Formula; Case; Method; Remark; Result
bare (0001)-oriented cobalt surface; "Cl atom (bonded to 3 Co of the surface; one of 3 alike) of reacted PCl3 (split into P (on Co) and 3 × Cl (on Co)), adsorbed at a surface density of 1.19 × 10¹⁴ per cm²"; RPBE ΔSCF on r2SCAN+rVV10 geometries; "its lab check passed, but had no case like this; other products may be lower"; BE(Cl 2p3/2) relative to the Fermi edge with single-line experimental calibration 198.60 eV
clean TiN(100) slab; Cl atom (bonded to Ti of the surface) of the adsorbed product of the step BCl3 → BCl2* + Cl*, adsorbed at a surface density of 0.86 × 10¹⁴ per cm²; r2SCAN ΔSCF on r2SCAN+rVV10 geometries; "its lab check passed, but had no case like this; the product may have lower forms"; BE(Cl 2p3/2) relative to the Fermi edge with single-line experimental calibration 198.03 eV
Si(100)-(2×1), with one NH2 and one H on each dimer, and every NH2 on the same side of the row; "Cl atom (bonded to Si; Cl-Si 2.11 Å; one of 3 alike) of intact adsorbed SiCl4, coverage 0.85 per nm²"; PBEsol ΔSCF on r2SCAN+rVV10 geometries; its lab check passed, but had no case like this; Cl 2p3/2 binding energy (referenced to the vacuum level of the adsorbate-free surface, calibrated to one measured line) 203.60 eV
am-HfO2 with a surface OH concentration of 6.7 per nm²; Cl atom (bonded to Sn, and to Hf of the surface) of intact adsorbed SnCl4, adsorbed at a surface density of 0.84 × 10¹⁴ per cm²; HSE06 ΔSCF on r2SCAN+rVV10 geometries; "its lab check passed, but had no case like this; one small patch, and a learned potential made the glass"; Cl 2p3/2 binding energy (referenced to the vacuum level of the adsorbate-free surface, calibrated to one measured line) 203.23 eV
adsorbate-free CoSi2(111) cut to expose an intact Si-Co-Si sandwich layer; Cl atom (bonded to Ga) of intact adsorbed GaCl3, adsorbed at a surface density of 0.91 × 10¹⁴ per cm²; RPBE ΔSCF on r2SCAN+rVV10 geometries; "its lab check passed, but had no case like this; partly dissociated, with a bond stretched by over 18%; at best metastable, as a reacted form is lower"; BE(Cl 2p3/2) relative to the Fermi edge with single-line experimental calibration 198.51 eV
TaN(100) (cubic, clean, distorted); "Cl atom (bonded to Ta, and to Ta of the surface; one of 4 alike) of intact adsorbed TaCl5, adsorbed at a surface density of 0.65 × 10¹⁴ per cm²"; PBEsol ΔSCF on r2SCAN+rVV10 geometries; "its lab check passed, but had no case like this; the thin slab distorts; the surface is metastable, as it has a lower form; the slab is probably too thin, so it may be 0.4 eV off"; BE(Cl 2p3/2) relative to the Fermi edge with single-line experimental calibration 199.43 eV
bixbyite Y2O3 exposing an adsorbate-free (111) plane; "Cl atom (in Cl3Hf; bonded to Hf) of reacted HfCl4 (split into Cl3Hf (on O and Y) and Cl (on Y)), adsorbed at a surface density of 0.52 × 10¹⁴ per cm²"; PBEsol ΔSCF on r2SCAN+rVV10 geometries; "its lab check passed, but had no case like this; other products may be lower"; Cl 2p3/2 binding energy (referenced to the vacuum level of the adsorbate-free surface, calibrated to one measured line) 202.65 eV
Mo(110), with half a layer of O in threefold hollows (2×1); Cl atom (bonded to 3 Mo of the surface) of the adsorbed product of the step MoO2Cl2 → MoO2Cl* + Cl*, coverage 0.89 per nm²; r2SCAN ΔSCF on r2SCAN+rVV10 geometries; "its lab check passed, but had no case like this; the product may have lower forms"; BE(Cl 2p3/2) relative to the Fermi edge with single-line experimental calibration 198.84 eV
bare (110)-oriented tantalum surface; Cl atom (bonded to 3 Ta of the surface) of the adsorbed product of the step SiH2Cl2 → SiH2Cl* + Cl*, adsorbed at a surface density of 0.81 × 10¹⁴ per cm²; PBEsol ΔSCF on r2SCAN+rVV10 geometries; "its lab check passed, but had no case like this; the product may have lower forms"; BE(Cl 2p3/2) relative to the Fermi edge with single-line experimental calibration 199.76 eV
bare (111)-oriented copper surface; Cl atom (bonded to 3 Cu of the surface) of reacted WO2Cl2 (split into ClO2W (on Cu) and Cl (on Cu)), adsorbed at a surface density of 1.14 × 10¹⁴ per cm²; PBEsol ΔSCF on r2SCAN+rVV10 geometries; "its lab check passed, but had no case like this; other products may be lower"; BE(Cl 2p3/2) relative to the Fermi edge with single-line experimental calibration 198.37 eV
Ir(111) surface with a 1/4 ML (2×2) oxygen overlayer in fcc hollow sites; "Cl atom (bonded to Nb; Cl-Nb 2.28 Å; one of 2 alike) of intact adsorbed NbCl5, adsorbed at a surface density of 0.98 × 10¹⁴ per cm²"; r2SCAN ΔSCF on r2SCAN+rVV10 geometries; "its lab check passed, but had no case like this; partly dissociated, with a bond stretched by over 18%; at best metastable, as a reacted form is lower; a bond of the surface opens"; BE(Cl 2p3/2) relative to the Fermi edge with single-line experimental calibration 197.93 eV
OH-terminated anatase TiO2(001) (4.7 terminal OH nm⁻²); "Cl atom (bonded to Ti, and to Ti of the surface; accepting an H bond from O; one of 2 alike) of intact adsorbed TiCl4, adsorbed at a surface density of 0.78 × 10¹⁴ per cm²"; r2SCAN ΔSCF on r2SCAN+rVV10 geometries; "its lab check passed, but had no case like this; the real surface's full reconstruction is left out; a bond of the surface opens"; Cl 2p3/2 binding energy (referenced to the vacuum level of the adsorbate-free surface, calibrated to one measured line) 204.64 eV
hydroxylated (0001) slab of hexagonal La2O3 (OH coverage: 10.0 nm⁻²); "Cl atom (in Cl5Si2; bonded to Si) of the adsorbed product of the step O-H* + Si2Cl6 → O-Si(SiCl3)Cl2* + HCl (SiCl3 = trichlorosilyl), adsorbed at a surface density of 0.83 × 10¹⁴ per cm²"; PBEsol ΔSCF on r2SCAN+rVV10 geometries; "its lab check passed, but had no case like this; one of several forms of this termination; the surface is metastable, as it has a lower form; the product may have lower forms; a little less sure, as it converged slowly"; Cl 2p3/2 binding energy (referenced to the vacuum level of the adsorbate-free surface, calibrated to one measured line) 201.93 eV
hydroxylated monoclinic ZrO2(-111), with 4.5 bridging OH per nm²; "Cl atom (bonded to Ti; one of 2 alike) of intact adsorbed TiCl4, coverage 0.75 per nm²"; HSE06 ΔSCF on r2SCAN+rVV10 geometries; "its lab check passed, but had no case like this; a bond of the surface opens"; Cl 2p3/2 binding energy (referenced to the vacuum level of the adsorbate-free surface, calibrated to one measured line) 202.90 eV
clean diamond(100)-(2×1) surface with symmetric dimers; "Cl atom (in C2H6ClSi; bonded to Si) of reacted SiMe3Cl (split into C2H6ClSi (on C) and CH3 (on C)), adsorbed at a surface density of 0.99 × 10¹⁴ per cm²"; PBEsol ΔSCF on r2SCAN+rVV10 geometries; "its lab check passed, but had no case like this; other products may be lower"; Cl 2p3/2 binding energy (referenced to the vacuum level of the adsorbate-free surface, calibrated to one measured line) 204.79 eV
clean AlN(10-10) slab; "Cl atom (bonded to Si; one of 4 alike) of intact adsorbed Si2Cl6, adsorbed at a surface density of 1.08 × 10¹⁴ per cm²"; PBEsol ΔSCF on r2SCAN+rVV10 geometries; "its lab check passed, but had no case like this; at best metastable, as a reacted form is lower"; Cl 2p3/2 binding energy (referenced to the vacuum level of the adsorbate-free surface, calibrated to one measured line) 205.79 eV